First-principles data

rev-vdW-DF2//r²SCAN+rVV10 gives the etch step (*Si)3SiH + H2O(g) + NH3(g) → (*Si)3Si(OH) + H2(g) + NH3(g) (H2O replacing H, with NH3 as the proton's relay) on H-terminated Si(111) with one H per top-layer Si atom (simulation cell with a 1.15 nm² cross-section parallel to the surface) (remark: r2SCAN+rVV10 missed its lab check on barriers; a higher saddle may lie on the way; the saddle covers only part of the step) an activation energy from the adsorbed state of 0.76 eV, a relative energy of the transition state, with the separated reactants as zero of 0.25 eV and an activation energy of the reverse reaction, measured from the adsorbed products of 1.06 eV.
HSE06-D3(BJ)//r²SCAN+rVV10 gives the reaction O-H* + SiMe3(NHSiMe3) → O-SiMe2(NHSiMe3)* + CH4 (first ligand exchange) on non-crystalline SiO2 bearing 4.1 surface OH groups per nm² (calculated in a cell of 1.45 square nanometers) (remark: r2SCAN+rVV10 missed its lab check on barriers; one patch of a glass that a learned potential made) an activation energy from the adsorbed state of 1.63 eV, an energy of the activated complex with the isolated reactants taken as zero of 0.32 eV, a reverse barrier height measured from the adsorbed product state of 2.50 eV and an overall barrier for reaction and desorption, taken as the largest uphill energy difference from any earlier to any later state of 1.63 eV.
ωB97M-V//r²SCAN+rVV10 gives the etch step (*Ge)(*Si)SiF2 + HF(g) → (*Si)SiF3 + *GeH (HF breaking the Si-Ge back bond; once the site has reacted with 1 F2) on Si0.5Ge0.5(100)-(2×1), with one F on each dimer atom (at a site where one Si atom starts bonded to F at 1.59, F at 1.59, Si at 2.34, Ge at 2.38 Å, 1.22 nm² cell) (remark: r2SCAN+rVV10 missed its lab check on barriers; one random arrangement of the alloy) an activation energy from the adsorbed state of 1.62 eV, a relative energy of the transition state, with the separated reactants as zero of 1.12 eV and a barrier height for the reverse reaction of 2.21 eV.
rev-vdW-DF2//r²SCAN+rVV10 gives the reaction N-H* + Si(nPr)Cl3 → N-Si(nPr)Cl2* + HCl (Si(nPr)Cl3 = trichloro(propyl)silane) on amorphous Si3N4 surface with 4.3 NH2 nm⁻² and 4.3 NH nm⁻² (cell footprint 1.16 nm²) (remark: r2SCAN+rVV10 missed its lab check on barriers; its edge-sharing tetrahedra may be unusually reactive; one patch of a glass that a learned potential made; the slab has a lower form) an activation barrier from the adsorbed state of 0.50 eV and a transition-state level, with the zero of energy at the separated reactants of -0.11 eV.